At the r²SCAN+rVV10 level, one oxygen atom on suspended monolayer 1H-MoS2 with a single top-side sulfur vacancy (binding site reached on arrival from beneath) shows a height above the sheet's mid-plane of -2.94 Å, a Bader charge of O of -1.18 e, a magnetic moment in the PAW sphere of O of 0.00 μB, a shortest distance from the guest O to the sheet's S of 1.47 Å, a largest displacement of an atom of the sheet of 0.16 Å and a net spin moment of 0.00 μB. At the r²SCAN+rVV10 level, Cd single atom + V_S(top) in free-standing 1T-TiS2 monolayer (adatom site after deposition from below) (remark: this method missed its lab check) shows a height above the sheet's mid-plane of -3.20 Å. At the r²SCAN+rVV10 level, one Cd adatom on free-standing monolayer h-BN with a Stone-Wales defect (adatom site after deposition from below) (remark: this method missed its lab check; the atom heals the defect) shows a height above the sheet's mid-plane of -3.32 Å.